DFT results

detailed balance with unit sticking on RPBE//rev-vdW-DF2 run on MoOF adsorbed on the Mo (110) facet (remark: the same calculation in rev-vdW-DF2 missed its lab check on binding energies) finished: log10(k_des/s⁻¹) at 200 °C = -27.6, log10(k_des/s⁻¹) at 300 °C = -19.7, log10(k_des/s⁻¹) at 400 °C = -14.1
detailed balance with unit sticking on r2SCAN+rVV10//rev-vdW-DF2 run on SiH2I2 adsorbed on Ni/Si-terminated NiSi(010) (axes b < a < c) (remark: the same calculation in rev-vdW-DF2 missed its lab check on binding energies; some starts fell apart, so it may be short-lived) finished: log10(k_des/s⁻¹) at 200 °C = 1.7, log10(k_des/s⁻¹) at 300 °C = 4.4, log10(k_des/s⁻¹) at 400 °C = 6.2
detailed balance with unit sticking on RPBE//rev-vdW-DF2 run on WBr₄ adsorbed on the W (110) facet (remark: the same calculation in rev-vdW-DF2 missed its lab check on binding energies; some starts fell apart, so it may be short-lived) finished: log10(k_des/s⁻¹) at 200 °C = -19.6, log10(k_des/s⁻¹) at 300 °C = -13.0, log10(k_des/s⁻¹) at 400 °C = -8.4
detailed balance with unit sticking on r2SCAN+rVV10//rev-vdW-DF2 run on MoF₄/t-MoSi₂(112) (Si-terminated) (remark: the same calculation in rev-vdW-DF2 missed its lab check on binding energies; some starts fell apart, so it may be short-lived) finished: log10(k_des/s⁻¹) at 200 °C = -16.3, log10(k_des/s⁻¹) at 300 °C = -10.3, log10(k_des/s⁻¹) at 400 °C = -6.1
detailed balance with unit sticking on optB88-vdW//rev-vdW-DF2 run on adsorbed TiI₄ on Si–Ti-terminated C54-TiSi₂(131) (lattice constants ordered a < b < c) (remark: the same calculation in rev-vdW-DF2 missed its lab check on binding energies; some starts fell apart, so it may be short-lived) finished: log10(k_des/s⁻¹) at 200 °C = -23.3, log10(k_des/s⁻¹) at 300 °C = -16.2, log10(k_des/s⁻¹) at 400 °C = -11.2
detailed balance with unit sticking on RPBE//rev-vdW-DF2 run on Zn(C₂H₅)F adsorbed on the Ru (0001) facet (remark: the same calculation in rev-vdW-DF2 missed its lab check on binding energies) finished: log10(k_des/s⁻¹) at 200 °C = 11.3, log10(k_des/s⁻¹) at 300 °C = 12.1, log10(k_des/s⁻¹) at 400 °C = 12.6
detailed balance with unit sticking on r2SCAN+rVV10//rev-vdW-DF2 run on surface-bound SiH₃Br on silicon-terminated Mo₃Si(110) (remark: the same calculation in rev-vdW-DF2 missed its lab check on binding energies; some starts fell apart, so it may be short-lived) finished: log10(k_des/s⁻¹) at 200 °C = -1.3, log10(k_des/s⁻¹) at 300 °C = 1.8, log10(k_des/s⁻¹) at 400 °C = 4.0
detailed balance with unit sticking on r2SCAN+rVV10//rev-vdW-DF2 run on Ti(C₆H₆)₂ adsorbate on γ-phase TiAl(110) with Al termination (remark: the same calculation in rev-vdW-DF2 missed its lab check on binding energies; the slab's lower magnetic state isn't used) finished: log10(k_des/s⁻¹) at 200 °C = 9.4, log10(k_des/s⁻¹) at 300 °C = 10.6, log10(k_des/s⁻¹) at 400 °C = 11.4
detailed balance with unit sticking on rev-vdW-DF2 run on HMe-amd adsorbed on Al-terminated RuAl(100), HMe-amd: N,N'-dimethylacetamidine (remark: this method missed its lab check on binding energies) finished: log10(k_des/s⁻¹) at 200 °C = -0.4, log10(k_des/s⁻¹) at 300 °C = 3.1, log10(k_des/s⁻¹) at 400 °C = 5.6
detailed balance with unit sticking on RPBE//rev-vdW-DF2 run on ZnF₂ adsorbed on the Ir (111) facet (remark: the same calculation in rev-vdW-DF2 missed its lab check on binding energies) finished: log10(k_des/s⁻¹) at 200 °C = 7.9, log10(k_des/s⁻¹) at 300 °C = 9.0, log10(k_des/s⁻¹) at 400 °C = 9.8